Formula, Space group, Case, Functional, Result
Co1 Fe6, No. 139, -, EAM (force field), volume 11.6 Å³/atom
Ba2 H6 Li1 Na1, No. 123, "neutral V_Na defect, 40-atom supercell, referenced to the pure elements", PBEsol, formation energy 2.62 eV
Al1 In2 N4 Sc1, No. 38, "Hf_Sc defect, substituted fraction x = 1/4", r2SCAN, calculated widest gap near the Fermi level 1.563 eV; calculated gap between filled and empty levels 0.000 eV
Ta4CoRu7Al4, P-43m, -, PBEsol, magnetic moment 0.06 μB/atom